DFT results

1. C18H8N4O2 (space group C2/m), at 2 GPa: r2SCAN+D3(BJ) harmonic mean of the directional hole effective masses 1.727 mₑ
2. cubic AgBC$_4$N$_4$ (silver tetracyanoborate) (space group P$\bar{4}$3m): HSE03 calculated minimum direct energy gap 5.865 eV, 50th-percentile optical transition energy 9.496 eV
3. ScRhNiSn (space group F-43m): PBEsol ΔE$_f$ -0.72 eV atom⁻¹
4. C5H5ClIAs (space group P2_1/m), at a pressure of 3 GPa: r2SCAN+D3(BJ) (remark: without LO-TO splitting) highest phonon wavenumber at q = 0 (without LO–TO splitting) 3213 cm^-1
5. Al3P2As (space group C2/m), Immm order: LDA electronic DOS in a window of about ±0.4 eV centered on the Fermi energy 0.336 states/eV per atom
6. tetragonal Au$_2$La$_3$ (space group I4/mmm): r²SCAN electronic DOS in a window of about ±0.2 eV centered on the Fermi energy 0.901 states/eV per atom
7. monoclinic Sc$_2$Ag$_2$Te$_3$Se (space group Pc): v2-sregTM harmonic mean of the directional hole effective masses 1.246 mₑ
8. MgPb4S3Se2 (space group R3m): PBEsol (remark: without LO-TO splitting) highest phonon wavenumber at q = 0 (without LO–TO splitting) 337 cm^-1